According to r2SCAN with HSE06 band edges, Cr incorporated on the In sublattice in trigonal In2TeO6 (P321) (site 3f at 0.71 0 0.5) (remark: further charges may be stable) has a unpaired electrons (charge +2) of 1, a unpaired electrons (charge +1) of 2 and a unpaired electrons (charge 0) of 3.